First-principles data

ZrSnS$_2$Se$_2$ (P-3m1, trigonal) was studied in rev-vdW-DF2 (remark: doubtful: it includes the strain energy of another functional's geometry), where its formation energy equals -1.00 eV/atom.

SnZnS$_2$ (P-6m2, hexagonal) was studied in PET-OMat-S (machine-learned potential) (remark: doubtful: it includes the strain energy of another functional's geometry), where its formation energy equals -0.45 eV/atom.

Within MACE-MPA-0 (machine-learned potential), WTaS$_3$Se (P3m1, trigonal) (remark: doubtful: it includes the strain energy of another functional's geometry) is found to have a formation energy of -0.83 eV/atom.

MnCoCuPb (F-43m, cubic) was studied in PBE, where its formation energy equals 0.35 eV/atom.

Nb$_2$Se$_3$ (P2$_1$/m, monoclinic) was studied in PET-MAD-S 1.6 (machine-learned potential), where its formation energy equals -1.00 eV/atom.

Within PBE, Li$_2$VScO$_4$ (P2/m, monoclinic) is found to have a formation energy of -2.59 eV/atom.

AlB$_7$N$_8$ (Imm2, orthorhombic) was studied in PET-OMat-S (machine-learned potential) (remark: doubtful: it includes the strain energy of another functional's geometry), where its formation energy equals -1.03 eV/atom.

Within SevenNet-0 (machine-learned potential), NaTlZn$_2$F$_6$ (Pmm2, orthorhombic) is found to have a formation energy of -2.26 eV/atom.

Zn2HfSiO6 (R3) was studied in SevenNet-l3i5+D3(BJ) (machine-learned potential), where its formation energy equals -2.41 eV/atom.

AlCu$_2$InO$_4$ (P-3m1, trigonal) was studied in MACE-MPA-0 (machine-learned potential), where its formation energy equals -1.64 eV/atom.

InGaSb$_2$ (R-3m, rhombohedral) was studied in PET-MAD-S 1.6 (machine-learned potential), where its formation energy equals 0.02 eV/atom.

Li2NbAsO6 (R3) was studied in SevenNet-0 (machine-learned potential), where its formation energy equals -1.99 eV/atom.

Zr$_2$Ge$_2$SeS (P4mm, tetragonal) was studied in rSCAN (remark: doubtful: it includes the strain energy of another functional's geometry), where its formation energy equals -1.23 eV/atom.

K$_4$Cd$_2$CS$_2$ (P4/mmm, tetragonal) was studied in r²SCAN, where its formation energy equals -0.10 eV/atom.

Pb$_5$Zr$_3$Ti$_2$O$_{15}$ (R3m, rhombohedral) was studied in PBE, where its formation energy equals -2.42 eV/atom.

Within RPBE, Hf$_2$Au$_3$In$_3$ (Amm2, orthorhombic) is found to have a formation energy of -0.19 eV/atom.

Within PBE, Na$_3$Co$_4$Ge$_4$ (I-43m, cubic) is found to have a formation energy of -0.15 eV/atom.

Within PBE, Ni4HgGe (P-6m2) (remark: doubtful: it includes the strain energy of another functional's geometry) is found to have a formation energy of 0.06 eV/atom.

Within PBE, SbP$_5$As$_6$ (Cm, monoclinic) is found to have a formation energy of 0.06 eV/atom.

Within LDA, PbSnCS (P3m1, trigonal) is found to have a formation energy of 0.48 eV/atom.

Within RPBE, Ga2AlSb3 (P3m1) (P3m1 order with 33% unlike pairs) (remark: doubtful: it includes the strain energy of another functional's geometry) is found to have a formation energy of -0.18 eV/atom.

MgZn$_2$S$_2$Se (Imm2, orthorhombic) was studied in PET-MAD-S 1.6 (machine-learned potential), where its formation energy equals -1.16 eV/atom.

B$_5$N$_3$As$_2$ (R3m, rhombohedral) was studied in SCAN (remark: doubtful: it includes the strain energy of another functional's geometry), where its formation energy equals -0.14 eV/atom.

Cs$_2$Sc$_2$SO$_3$ (R-3m, rhombohedral) was studied in SevenNet-0 (machine-learned potential), where its formation energy equals -2.46 eV/atom.

ZrTiO$_4$ (I-4m2, tetragonal) was studied in PBE, where its formation energy equals -3.23 eV/atom. When ZrTiO4 (Pbcn) is measured, the formation enthalpy is -2024.1 kJ/mol, or -3.4964 eV/atom (298 K).

Sr$_2$TiNbO$_6$ (P4/mmm, tetragonal) was studied in TPSS (remark: doubtful: it includes the strain energy of another functional's geometry), where its formation energy equals -3.08 eV/atom.

SnPbSe$_2$ (P4/mmm, tetragonal) was studied in LDA, where its formation energy equals -0.45 eV/atom.

Within PBEsol, Mg$_7$Mn (Fm-3m, cubic) (remark: not the ground state; doubtful: it includes the strain energy of another functional's geometry) is found to have a formation energy of 0.17 eV/atom.

Within LDA, Al$_2$AsSb (F-43m, cubic) (remark: doubtful: it includes the strain energy of another functional's geometry) is found to have a formation energy of -0.27 eV/atom.

ZrNb2MoN4 (P3m1) was studied in rSCAN (remark: doubtful: it includes the strain energy of another functional's geometry), where its formation energy equals -1.03 eV/atom.

ZrO$_2$ (Pbcn, orthorhombic) was studied in LDA (remark: doubtful: it includes the strain energy of another functional's geometry), where its formation energy equals -3.75 eV/atom. Measurements on ZrO2 (phase not stated) find a formation enthalpy of -258.2 kcal/mol, or -3.732 eV/atom (298 K).

Within PBEsol+D3(BJ), In$_2$SSe$_2$ (P-3m1, trigonal) (remark: doubtful: it includes the strain energy of another functional's geometry) is found to have a formation energy of -0.51 eV/atom.